Computed values

r²SCAN run on amorphous 2:1:1 indium-gallium-zinc oxide, O atom (bonded to 3 In and 1 Zn at 2.01 to 2.13 Å), defect-free, melt-quenched sample 2 (remark: such values missed their lab check; a learned potential made the glass) finished: ¹⁷O QCC (C_Q) = -1.50 MHz, electric field gradient asymmetry parameter = 0.82
r²SCAN run on amorphous InZnO_x (In/Zn = 1/1), Zn atom (bonded to 4 O; 3.43 Å from the defect) at an O vacancy holding two H (charge +2; as one H on metal and a hydroxyl; the missing O was bonded to 4 In; nearest metals In at 2.0 Å, In at 2.1 Å, In at 2.4 Å, In at 2.6 Å and In at 3.5 Å) (remark: not checked against measurements; a learned potential made the glass; without the cell's charged background, about 0.2 eV higher per unit of positive charge; with the core hole its sign may differ) finished: initial-state contribution to the Zn 1s binding energy shift from the average over Zn atoms in the defect-free film = -0.10 eV, initial-state zinc 1s core-electron binding energy minus that of the same atom without the defect = -0.01 eV
ωB97M-V/SMD//B3LYP-D4 run on the second transition state in the aqueous cleavage of the Si-O bond of Si(OH)2F-OSi(OH)3 (a cluster model of SiO2) by water (helped by NH3), 3 further explicit waters, etchant at 1 mol/L, associative path; at this point: 2 H transfers finished: Wiberg bond index of the Si–O bond to the leaving group = 0.68, IAO charge on the central Si atom = 1.92 e, IAO atomic charge on the departing O atom = -1.03 e
r²SCAN run on wurtzite AlN with 16.7% Fe on the cation sublattice, no applied stress, one SQS realization with cell contents Al40Fe8N48 (remark: an electronic state is unsure) finished: longitudinal sound velocity v_33^D = 10.24 km/s
r2SCAN+rVV10 run on Ba-doped polar orthorhombic HfO2 (Pca2₁) with Ba on 3.12% of cation sites and charge-compensating vacancies on 1.56% of O sites, ε = -2% (biaxial), (111) film, Hf31BaO63 SQS supercell, uniform P reversal along the tetragonal-mediated path (remark: the tetragonal structure is no minimum here, so the path may pass by others) finished: mean displacement of the anion sublattice relative to the cation sublattice = 0.555 angstrom, average dynamical charge per anion along the switching path = -1.96 e
r2SCAN ΔSCF run on monoclinic InGaZnO4 (IGZO) (space group P2/m), Ga–vacancy complex (Ga_Zn–V_Zn), Ga and Zn ordered in rows, charge -1, atom: Ga with 5 O at 1.88 to 2.03 Å, part of the defect (remark: such values missed their lab check, which had only other elements) finished: Ga 2p core-level binding energy shift from the defect-free crystal = -0.24 eV, initial-state contribution to the Ga 2p core-level shift relative to the perfect crystal = -0.27 eV, screening contribution to the Ga 2p binding-energy shift with respect to the pristine crystal = 0.03 eV
r²SCAN run on 180° wall between polar domains on the (31-40) plane of wurtzite BN, array of kinks spaced 3.5 cells apart on an IDB*, wall moves as the kinks move (remark: not checked against measurements) finished: domain wall energy density = 895.3 mJ/m², Peierls energy barrier for one-step translation of the whole domain wall = 462.3 mJ/m², difference in polarization between the domains on either side of the wall = 425.5 μC cm⁻²
ωB97X-D3(BJ) run on gaseous NCl2Br, name: bromodichloroamine finished: harmonic normal-mode frequency no. 1 of 6 counted from the lowest = 229 cm^-1, harmonic normal-mode frequency no. 2 of 6 counted from the lowest = 236 cm^-1, harmonic normal-mode frequency no. 3 of 6 counted from the lowest = 341 cm^-1, harmonic normal-mode frequency no. 4 of 6 counted from the lowest = 522 cm^-1, harmonic normal-mode frequency no. 5 of 6 counted from the lowest = 735 cm^-1, harmonic normal-mode frequency no. 6 of 6 counted from the lowest = 755 cm^-1
r²SCAN run on amorphous 5:1:6 indium-gallium-zinc oxide, Zn atom (neighbours O at 1.94, 1.95, 1.96 and 2.21 Å; H at 1.78 Å; nearest metal Zn at 2.96 Å; 1.78 Å from the defect) at interstitial H (charge 0; as H on metal; nearest metals Zn at 1.8 Å, Zn at 1.8 Å, In at 2.1 Å, Zn at 2.9 Å and In at 3.5 Å) (remark: a learned potential made the glass; the structure isn't a minimum in HSE06; this form is never the stable one in HSE06) finished: s-projected atomic spin population (PAW sphere) = -0.006 electrons, p contribution to the atom's net spin in its projector augmented-wave (PAW) sphere = 0.003 electrons, on-site d spin population (PAW sphere) = 0.047 electrons
ωB97M-V/C-PCM//B3LYP-D4 with no outer waters run on aqueous equilibrium [Fe(CN)4(H2O)2]²⁻ + CN⁻ ⇌ [Fe(CN)5(H2O)]³⁻ + H2O, ligand, in any protonation state: cyanide (remark: the same calculation in ωB97M-V/SMD missed its lab check; a species may have a lower form) finished: log K for binding at 25 °C = 7.0
r2SCAN-D4//ωB97X-D3(BJ) run on the gas-phase dissociative ionization e⁻ + TaCl4(OSiH3) → TaCl4⁺ + SiH3O + 2 e⁻ (remark: not checked against measurements) finished: reaction threshold energy from thermochemistry at 0 K = 11.69 eV
r2SCAN ΔSCF on r2SCAN+rVV10 geometries run on bare monoclinic-phase ZrO2 (-111) substrate, Cl atom (bonded to 2 Zr of the surface) of reacted AlCl3 (split into AlCl2 (on O and Zr) and Cl (on Zr)), adsorbate coverage of 0.75 per nm² (remark: not checked against measurements; other products may be lower) finished: Cl 2p3/2 BE shift (reference: Cl attached to Al in AlCl3 vapor) = -3.17 eV, initial-state part of BE(Cl 2p3/2) − BE(2p3/2 of Al-bonded Cl in AlCl3 gas) = -1.27 eV, screening contribution to the Cl 2p3/2 binding energy shift with respect to Cl bound to Al in gaseous AlCl3 = -1.90 eV
HSE06 run on Si (silicon), substitutional Au, total spin moment of 1 μB in the 0 charge state and 0 μB in the -1 charge state (remark: the spin is unsure; the carrier changes its orbital on the way; such barriers missed their lab check, and real ones can be far lower) finished: Marcus barrier for electron capture in charge state 0 = 0.32 eV, Marcus hole-capture barrier, q = -1 = 0.44 eV
r²SCAN run on cubic CoSi2 (cobalt disilicide) (space group Fm-3m), Cr at an interstitial site (remark: not checked against measurements) finished: formation energy relative to the most stable Cr site in the extreme Co-rich limit, where a native defect has zero formation energy = 0.00 eV, formation energy relative to the most stable Cr site in the extreme Si-rich limit, where a native defect has zero formation energy = 0.00 eV, defect formation energy relative to the lowest-energy Cr site, with chemical potentials halfway between their extremes = 0.00 eV
transition-state theory on r2SCAN+rVV10 run on clean tungsten (110) surface, reaction Hf(NMe2)4 → C8H23HfN4* + H* (by C-H scission; Hf(NMe2)4 = tetrakis(dimethylamido)hafnium) at a full inhibitor layer of 2,2,6,6-tetramethyl-3,5-heptanedione (enol) (bound by Hthd → C11H19O2* + ½ H2; 1.3 per nm²), in-plane cell area 1.48 nm², pressure of the gas 10 Pa (remark: not checked against measurements; assumes that the H is carried off; other bonds change too; with estimated vibrations) finished: log10 of the site-normalised net rate (s⁻¹) at 150 °C, parallel reactions not considered = -7.9, log10 of the site-normalised net rate (s⁻¹) at 250 °C, parallel reactions not considered = -7.7, log10 of the site-normalised net rate (s⁻¹) at 350 °C, parallel reactions not considered = -7.5
optB88-vdW//rev-vdW-DF2 run on TiI* + H* → Ti* + HI* step on the Al-terminated (110) facet of Al3Ti (remark: this method puts whole depositions too far uphill) finished: reaction energy for separately adsorbed reactants and products = 2.21 eV